Computed values

Calculations on W on Ga's site in wurtzite GaN (space group P63mc) (charge +1, spin 1, about C3v symmetry, nucleus: N with 4 Ga at 1.93 to 1.96 Å, 4.48 Å from the atom with the most spin, mean of 6 alike) with PBEsol on HSE06 geometries yield an isotropic ¹⁴N hyperfine coupling a of 0.90 MHz, an axial ¹⁴N hyperfine coupling b (A∥ = a + 2b) of 0.12 MHz, a quadrupole coupling eQVzz/h of ¹⁴N of 0.08 MHz and a net spin on the atom (in its Voronoi cell) of 0.004 electrons. With DD-PBE0 on HSE06 geometries, we obtain for O on the N site neighboring Ge on the Al site in AlN (charge +1, spin 1/2, about Cs symmetry, nucleus: N with 1 Ge at 1.89 Å and 3 Al at 1.90 to 1.93 Å, 1.89 Å from the atom with the most spin, mean of 2 alike) (remark: this charge is never the stable one) an isotropic ¹⁴N hyperfine coupling a of 24.4 MHz, an axial ¹⁴N hyperfine coupling b (A∥ = a + 2b) of 4.43 MHz, a quadrupole coupling eQVzz/h of ¹⁴N of 1.90 MHz and a net spin on the atom (in its Voronoi cell) of 0.087 electrons. With HSE, we obtain for H at an interstitial site neighboring a B-site vacancy in c-BN (charge 0, spin 1, about C3v symmetry, nucleus: N with 4 B at 1.56 to 1.58 Å, 2.45 Å from the atom with the most spin, mean of 3 alike) an isotropic ¹⁴N hyperfine coupling a of 2.67 MHz, an axial ¹⁴N hyperfine coupling b (A∥ = a + 2b) of 1.09 MHz, a quadrupole coupling eQVzz/h of ¹⁴N of 0.14 MHz, a field-gradient asymmetry η of 0.26, a net spin on the atom (in its Voronoi cell) of 0.033 electrons and a net s spin on the atom (in its PAW sphere) of 0.002 electrons. With PBEsol on HSE06 geometries, we obtain for Tc on the Si site in β-N4Si3 (space group #176) (charge 0, spin 1/2, about Cs symmetry, nucleus: N with 2 Si at 1.71 Å and 1 Tc at 2.02 Å, 2.02 Å from the atom with the most spin) an isotropic ¹⁴N hyperfine coupling a of -4.58 MHz, an axial ¹⁴N hyperfine coupling b (A∥ = a + 2b) of 0.90 MHz, a quadrupole coupling eQVzz/h of ¹⁴N of -2.20 MHz and a net spin on the atom (in its Voronoi cell) of 0.028 electrons.